low-density non-crystalline InGaZnO4 (mass density 5.24 g/cm³), O atom (bonded to 1 In, 1 Ga and 1 Zn at 1.83 to 2.12 Å), defect-free, quenched sample 5 by r2SCAN with semicore states (remark: such values missed their lab check; a learned potential made the glass) => quadrupole coupling C_Q of ¹⁷O 5.68 MHz